Calculated properties

According to DFT-PBEsol, YPdTl (P-62m) has a heat of formation of -0.71 eV atom⁻¹.